Task: estimate the LDA result for NiPd2PtSi4 (Pm) (-2% biaxial strain in the (001) plane).
Answer: distance from palladium to the furthest atom in its first coordination sphere 2.843 Å and strain perpendicular to the (001) plane 2.387 %

Task: estimate the PBEsol result for Pd3Pt3GeSi2 (Amm2) (-2.4% biaxial strain in the (001) plane).
Answer: distance from palladium to the furthest atom in its first coordination sphere 2.841 Å and strain perpendicular to the (001) plane 4.520 %

Q: What does PBEsol give for PdPtSe4 (P21/c) (-3% biaxial strain in the (010) plane)?
A: The distance from palladium to the furthest atom in its first coordination sphere is 2.444 Å and the strain perpendicular to the (010) plane is 0.901 %.

Q: What does LDA give for PdCrOSe (Pm) (+1.6% uniaxial strain along [001])?
A: The distance from palladium to the furthest atom in its first coordination sphere is 2.057 Å and the avg. transverse strain εT is -0.811 %.

Task: estimate the PBEsol result for PdPt3Si4 (Pm) (-1.2% biaxial strain in the (100) plane).
Answer: distance from palladium to the furthest atom in its first coordination sphere 2.902 Å and strain perpendicular to the (100) plane 1.172 %

Q: What does PBE give for Ni3PdGeSi (Pmma) (at 3 GPa)?
A: The distance from palladium to the furthest atom in its first coordination sphere is 2.795 Å and the ΔV/V0 is -1.679 %.

Q: What does LDA give for PtPdSi2 (Pmn21)?
A: The distance from palladium to the furthest atom in its first coordination sphere is 2.881 Å.

Task: estimate the r²SCAN result for PdPtTi2Si4 (Pm) (at 10 GPa).
Answer: distance from palladium to the furthest atom in its first coordination sphere 2.682 Å and ΔV/V0 -5.756 %

Task: estimate the r²SCAN result for Sn8AuPd (C222).
Answer: distance from palladium to the furthest atom in its first coordination sphere 2.816 Å

Task: estimate the rVV10 result for PtPdSe4O10 (P-1).
Answer: distance from palladium to the furthest atom in its first coordination sphere 2.065 Å

Q: What does r²SCAN give for orthorhombic SnPd (-1% biaxial strain in the (100) plane)?
A: The distance from palladium to the furthest atom in its first coordination sphere is 3.215 Å and the strain perpendicular to the (100) plane is 1.312 %.

Task: estimate the PBEsol result for Ni3PdSi4 (Pm) (+1.2% uniaxial strain along [001]).
Answer: distance from palladium to the furthest atom in its first coordination sphere 2.755 Å and avg. transverse strain εT -0.405 %

Q: What does PBEsol give for PdPt3Si2 (Amm2)?
A: The distance from palladium to the furthest atom in its first coordination sphere is 2.860 Å.

Q: What does PBEsol give for FeCoPdNi (Pmmm) (+1.5% uniaxial strain along [010])?
A: The distance from palladium to the furthest atom in its first coordination sphere is 2.588 Å and the avg. transverse strain εT is -0.556 %.

Q: What does PBEsol give for PdPtGe2 (P21/m) (-1.5% uniaxial strain along [010])?
A: The distance from palladium to the furthest atom in its first coordination sphere is 2.985 Å and the avg. transverse strain εT is 0.601 %.

Q: What does PBEsol give for TiPdSi2 (P21/m) (-1.2% biaxial strain in the (100) plane)?
A: The distance from palladium to the furthest atom in its first coordination sphere is 2.823 Å and the strain perpendicular to the (100) plane is 1.445 %.

Q: What does r²SCAN give for Ni2PdIn3 (Cmmm) (+3% biaxial strain in the (001) plane)?
A: The distance from palladium to the furthest atom in its first coordination sphere is 2.787 Å and the strain perpendicular to the (001) plane is -1.960 %.

Task: estimate the PBE result for Ag2PdO2 (Immm) (at 2 GPa).
Answer: distance from palladium to the furthest atom in its first coordination sphere 2.057 Å and ΔV/V0 -2.459 %

Q: What does PBEsol give for Ni2Pd3Co (Amm2) (+2% biaxial strain in the (001) plane)?
A: The distance from palladium to the furthest atom in its first coordination sphere is 2.700 Å and the strain perpendicular to the (001) plane is -1.830 %.

Task: estimate the r²SCAN result for Pd2GeIn (C222) (at 2.5 GPa).
Answer: distance from palladium to the furthest atom in its first coordination sphere 2.996 Å and ΔV/V0 -2.249 %

Task: estimate the PBE result for FePtPdNi (Pmmm) (+2% biaxial strain in the (001) plane).
Answer: distance from palladium to the furthest atom in its first coordination sphere 2.723 Å and strain perpendicular to the (001) plane -2.286 %

Task: estimate the PBE result for AgAuPd2 (C2/m) (at 5 GPa).
Answer: distance from palladium to the furthest atom in its first coordination sphere 2.832 Å and ΔV/V0 -3.198 %

Task: estimate the PBE result for NiPdGeSi (Pmn21) (-0.5% biaxial strain in the (100) plane).
Answer: distance from palladium to the furthest atom in its first coordination sphere 2.833 Å and strain perpendicular to the (100) plane 0.827 %

Q: What does PBEsol give for NiPdSi2 (Pmc21) (+1% uniaxial strain along [001])?
A: The distance from palladium to the furthest atom in its first coordination sphere is 2.811 Å and the avg. transverse strain εT is -0.326 %.

Task: estimate the rev-vdW-DF2 result for PdBrCl (Cc) (-2% uniaxial strain along [100]).
Answer: distance from palladium to the furthest atom in its first coordination sphere 2.440 Å and avg. transverse strain εT 0.479 %

Task: estimate the r²SCAN result for PdPt3Ge4 (Pm) (-2% uniaxial strain along [010]).
Answer: distance from palladium to the furthest atom in its first coordination sphere 2.992 Å and avg. transverse strain εT 0.710 %

Task: estimate the rev-vdW-DF2 result for ordered PdSe1.5S0.5 (P21) (+1% biaxial strain in the (001) plane).
Answer: distance from palladium to the furthest atom in its first coordination sphere 2.513 Å and strain perpendicular to the (001) plane -2.404 %

Q: What does r²SCAN give for Pd3TaTi2Ge3 (Amm2) (+3% biaxial strain in the (100) plane)?
A: The distance from palladium to the furthest atom in its first coordination sphere is 3.169 Å and the strain perpendicular to the (100) plane is -3.669 %.

Task: estimate the PBEsol result for PtPdNi2 (C2/m) (-2% uniaxial strain along [100]).
Answer: distance from palladium to the furthest atom in its first coordination sphere 2.683 Å and avg. transverse strain εT 0.593 %

Q: What does r²SCAN give for Pt3PdGe2Si2 (Pm) (+1.6% uniaxial strain along [100])?
A: The distance from palladium to the furthest atom in its first coordination sphere is 2.949 Å and the avg. transverse strain εT is -0.512 %.

Q: What does r²SCAN give for ordered Pd2Ge0.75Si0.25 (Pmm2) (at 8 GPa)?
A: The distance from palladium to the furthest atom in its first coordination sphere is 2.859 Å and the ΔV/V0 is -4.387 %.

Task: estimate the PBE result for Sn2Ag2Ni3Pd (Pm) (+1.5% biaxial strain in the (010) plane).
Answer: distance from palladium to the furthest atom in its first coordination sphere 3.211 Å and strain perpendicular to the (010) plane -1.534 %